With HSE06@PBE, we obtain for ordered CdS0.5Se0.5 (P3m1, No. 156) (+1% equibiaxial strain in (0001)) a computed E_gap of 1.46 eV.
With DFT (PBEsol), we obtain for an isolated sheet of ordered MoS1.5Se0.5 (remark: doubtful) a VBM depth below vacuum of 6.00 eV.
With MACE-MPA-0 (machine-learned potential), we obtain for O7 P1 Sc3 (R3m, No. 160) an elastic constant C44 of 48.45 GPa, a Poisson's ratio (Voigt–Reuss–Hill average) of 0.362, a longitudinal sound velocity v_l (polycrystalline) of 7.121 km s⁻¹, a transverse elastic wave velocity in the polycrystal of 3.308 km s⁻¹ and an elastic Debye temperature θ_D of 465.9 K.
With HSEsol, we obtain for Cr1 Li2 O4 (Cmcm, No. 63) a computed minimum direct energy gap of 3.703 eV.
With HSE06@PBE, we obtain for F6 Sn1 Zn1 (Pm, No. 6) (-1% equibiaxial strain in (100)) a computed E_gap of 4.07 eV.
Calculations on Hf1 S1 Se1 (P3m1, No. 156) (+1.5% equibiaxial strain in (0001)) with DFT (LDA) yield an average volume per atom of 22.6 Å3/atom.
With DFT (PBEsol), we obtain for In1 Rb1 S2 (I-42d, No. 122) (at 4.5 GPa) a lattice parameter a of 7.264 Å, a lattice parameter c of 7.694 Å, a density of 4.326 g/cm^3, an average nearest-neighbour interatomic distance of 2.599 Å, a shortest In–neighbor distance in the first coordination shell of 2.428 Å and a maximum first-shell bond length around indium of 2.428 Å.
With DFT (PBEsol), we obtain for Bi2 Ge2 Se1 Te4 (Cm, No. 8) a shortest Se–neighbor distance in the first coordination shell of 2.829 Å and a maximum first-shell bond length around selenium of 3.025 Å.